Calculated properties

compound, symmetry, functional, remark, result
CeSmN₂, "I4₁/amd, tetragonal", DFT-r2SCAN, 4f moments left out; the magnetic order is undecided, largest atomic moment 0.50 μB; magnetisation 0.00 T; size of the spin polarisation at Fermi level 0.00 %; lead of parallel spins over the best other order -2 meV per magnetic atom
KSc₈Co₆Te₂, "P4/mmm, tetragonal", DFT-r2SCAN, the magnetic order is undecided, largest atomic moment 1.32 μB; magnetisation 0.06 T; size of the spin polarisation at Fermi level 35 %; lead of parallel spins over the best other order 4 meV per magnetic atom
Nb₂Mn₂FeSi, "C2/m, monoclinic", DFT-r2SCAN, -, largest atomic moment 2.26 μB; magnetisation 0.00 T; size of the spin polarisation at Fermi level 0.00 %; lead of parallel spins over the best other order -40 meV per magnetic atom
Ni₄OF₆, "P4/mbm, tetragonal", r2SCAN+U, -, largest atomic moment 1.73 μB; magnetisation 0.00 T; lead of parallel spins over the best other order -29 meV per magnetic atom
LiY7Cu16O32, P2, DFT-HSE06, the magnetic order is undecided, largest atomic moment 0.71 μB; magnetisation 0.12 T; lead of parallel spins over the best other order -0.2 meV per magnetic atom
MnGaO₃, "Ibca, orthorhombic", DFT-HSE06, -, largest atomic moment 3.32 μB; magnetisation 0.00 T; lead of parallel spins over the best other order -29 meV per magnetic atom
Ca₇Ag₂₄ZnF₄₈, "Cmm2, orthorhombic", DFT-r2SCAN, the magnetic order is undecided, largest atomic moment 0.47 μB; magnetisation 0.00 T; lead of parallel spins over the best other order -1 meV per magnetic atom
LiMn₃Nb₈O₁₆, "P3m1, trigonal", DFT-r2SCAN, the magnetic order is undecided, largest atomic moment 3.85 μB; magnetisation 0.17 T; size of the spin polarisation at Fermi level 3 %; lead of parallel spins over the best other order -19 meV per magnetic atom
NiAu₂O₂, "R3̄m, rhombohedral", DFT-r2SCAN, -, largest atomic moment 0.79 μB; magnetisation 0.13 T; size of the spin polarisation at Fermi level 85 %; lead of parallel spins over the best other order 6 meV per magnetic atom
Cu2NiO4, C2/m, DFT-r2SCAN, the magnetic order is undecided, largest atomic moment 0.15 μB; magnetisation 0.04 T; size of the spin polarisation at Fermi level 28 %; lead of parallel spins over the best other order 1 meV per magnetic atom
TaMnRu₂, "Fm3̄m, cubic", DFT-r2SCAN, -, largest atomic moment 3.83 μB; magnetisation 0.00 T; size of the spin polarisation at Fermi level 0.00 %; lead of parallel spins over the best other order -6 meV per magnetic atom
cubic SrMoO3, Pm-3m, DFT-r2SCAN, -, largest atomic moment 0.78 μB; magnetisation 0.00 T; size of the spin polarisation at Fermi level 0.00 %; lead of parallel spins over the best other order -95.6 meV per magnetic atom